[GGA-PBEsol] tetragonal MoSn₅(100) in I4/mcm, 7.1 Å thick: work function φ = 4.38 eV
[GGA-PBEsol] rhombohedral Mg₄Au₃In(10-10) in R-3m, 5.4 Å thick (remark: doubtful: the cells may differ in a second way, such as a distortion that only some of them made, so their differences needn't come from the stated change): work function φ = 4.00 eV
[r2SCAN+SOC] tetragonal YScTe(100) in P4/nmm, 12.6 Å thick: work function φ = 3.33 eV
[GGA-PBEsol] MnCo4 in I4/m, (110) surface, 11.6 Å film (remark: doubtful): work function φ = 4.49 eV
[DFT-LDA] tetragonal Hf₈Al(101) in I4/mmm, 7.8 Å thick: work function φ = 3.94 eV
[HSE] trigonal PdNiSn₂(10-10) in P-3m1, 10.4 Å thick (remark: doubtful): work function φ = 4.36 eV
[r²SCAN] tetragonal MgTiCuIn(110) in P4mm, 8.5 Å thick: work function φ = 4.10 eV
[HISS] cubic MgIr₂In(110) in Fm-3m, 11.1 Å thick: work function φ = 4.60 eV
[BEEF-vdW] hexagonal Sc₆ZnTe₂(10-10) in P-62m, 6.7 Å thick: work function φ = 3.44 eV
[optB88-vdW] Sc2Ni3Zn in P63/mmc, (10-10) surface, 8.6 Å film: work function φ = 2.94 eV
[DFT-LDA] orthorhombic MgRh₃In₂(010) in Cmmm, 13.4 Å thick: work function φ = 4.70 eV
[DFT-LDA] tetragonal Ti₂RuSi₂(100) in P4/mbm, 12.3 Å thick: work function φ = 4.52 eV
[MS1] trigonal Mg₄Pd₂Ag₃(10-10) in P-3m1, 15.6 Å thick: work function φ = 4.02 eV
[GGA-PBEsol] monoclinic Ir₂O₂F₃(001) in C2/c, 13.6 Å thick: work function φ = 6.30 eV
[vdW-DF-cx] tetragonal HfTaN(100) in P4/nmm, 6.5 Å thick: work function φ = 2.92 eV
[GGA-PBEsol] tetragonal NbRhPtCu(100) in I-4m2, 3.9 Å thick: work function φ = 5.05 eV
[HSE] tetragonal In₅P₄As(100) in I-4, 4.7 Å thick (remark: doubtful): work function φ = 4.28 eV
[GGA-PBEsol] TiCuAl2 in R-3m, (11-20) surface, 5.6 Å film: work function φ = 3.95 eV
[GGA-PBEsol] MnCu2Ga in Fm-3m, (110) surface, 4.1 Å film: work function φ = 4.55 eV
[HSE] monoclinic Sr₃Au₂In₇(100) in C2/m, 5.0 Å thick: work function φ = 3.51 eV
[GGA-PBEsol] tetragonal TiV₂Cr(110) in P4/mmm, 6.2 Å thick: work function φ = 4.70 eV
[GGA-PBEsol] tetragonal Np₂Pd₂In(100) in P4/mbm, 7.5 Å thick (remark: not the ground state): work function φ = 3.19 eV
[DFT-LDA] LuCuCoP2 in I-4m2, (100) surface, 7.5 Å film: work function φ = 4.20 eV
[SCAN+rVV10] Nb2RuTe4, (110) film, about 11 Å thick (on the ordered crystal's own axes), with Se for the outermost Te: work function φ = 4.75 eV